DFT results

net reaction RuO4(gas) + 8 HCOOH(gas) → Ru(solid) + 8 CO2(gas) + 4 H2(gas) + 4 H2O(gas)
functional: CCSD(T) with measured sublimation enthalpies
ΔH_rxn(298 K): -9.05 eV

(001)-oriented polar orthorhombic ZrO2 film (space group Pca2_1) between two short-circuited RuAl(110) electrodes, 8-cation-layer monodomain film, abrupt interfaces, CsCl-type RuAl electrodes strained to match, cubic fluorite as the polarization reference
functional: RPBE on r²SCAN+rVV10 geometries
remark: the same calculation in r2SCAN+rVV10 missed its lab check; includes any change in the interface's bonding
electron barrier change ΔΦn upon polarization switching (away from the electrode minus toward it): -0.18 eV